First-principles data

| Crystal | Symmetry | Case | Theory | Remark | Result |
|---|---|---|---|---|---|
| V<sub>3</sub>S<sub>4</sub> | C2/m, No. 12 | (010)-oriented surface, 6.4 Å film | GGA-PBEsol | not the ground state | electron work function 5.04 eV |
| Pd2Ge | I4/mmm | (101) surface, 13.3 Å film | r²SCAN | - | DOS within ~0.2 eV of E<sub>F</sub> 0.282 states/eV per atom |
| MgHfO<sub>3</sub> | R-3, No. 148 | (10-11)-oriented surface, 8.7 Å film | HSE | - | calculated E<sub>g</sub> (direct) 5.346 eV |
| CaOBr | C2/m, No. 12 | neutral Ca vacancy, 24-atom cell | TM | - | total magnetic moment per cell 2 Bohr magnetons; largest local spin magnetic moment μ<sub>spin</sub> 0.303 Bohr magnetons |
| Mn<sub>2</sub>FeAl<sub>3</sub> | P4/mmm, No. 123 | - | PBEsol+SOC | - | calculated electronic band gap 0.00 eV |
| PtPdCu<sub>6</sub> | P4/mmm, No. 123 | neutral Cu vacancy (next to 8 Cu, 2 Pd and 2 Pt), 32-atom cell | HISS | - | DOS within ~0.4 eV of E<sub>F</sub> 0.220 states/eV per atom |
| CoNiCu2 | P3m1 | (11-20) surface, 7.4 Å film | N12 | - | DOS within ~0.2 eV of E<sub>F</sub> 0.979 states/eV per atom; spin polarization ratio near the Fermi energy -62.58 %; largest local spin magnetic moment μ<sub>spin</sub> 1.689 Bohr magnetons |
| Cd2HgTe3 | Pmn21 | - | sX-LDA | - | calculated E<sub>g</sub> (direct) 0.627 eV |
| Ni<sub>2</sub>SiO<sub>4</sub> spinel | - | substitutional Mn impurity at the Ni site, 1 in 8 | r²SCAN | - | total magnetic moment per cell 19 Bohr magnetons; largest local spin magnetic moment μ<sub>spin</sub> 4.326 Bohr magnetons |
| LaYAgAl | P4mm | Pb substituting for Al, 1 in 8 | TM | - | DOS within ~0.4 eV of E<sub>F</sub> 0.731 states/eV per atom |
| Sc4Zn3Al | R-3m | - | r2SCAN+D3(BJ) | - | DOS within ~0.4 eV of E<sub>F</sub> 0.647 states/eV per atom |
| Zr3TiRh4 | P4/mmm | - | PET-OMAD-S (machine-learned potential) | - | C<sub>44</sub> 42.12 GPa; Poisson's ratio (Voigt–Reuss–Hill average) 0.402; longitudinal wave speed c<sub>L</sub> in a polycrystal 4.843 km/s; polycrystalline transverse sound velocity 1.965 km/s; θ<sub>D</sub>^el 260.6 K |
| Ta3Bi2S6 | P63/mcm | neutral O interstitial, 44-atom cell, from the pure elements | MACE-MPA-0 (machine-learned potential) | - | ΔE<sub>f</sub> -1.12 eV |
| Hf<sub>4</sub>MoIr<sub>3</sub> | Fmmm, No. 69 | - | GGA-PBEsol | - | average volume per atom 17.0 A^3/atom |
| Pd<sub>8</sub>AuIn<sub>2</sub> | C2/m, No. 12 | (100)-oriented surface, 13.4 Å film | vdW-DF-cx | - | electron work function 4.39 eV |
| CrRu2 | C2/m | - | r2SCAN+rVV10 | - | calculated electronic band gap 0.00 eV |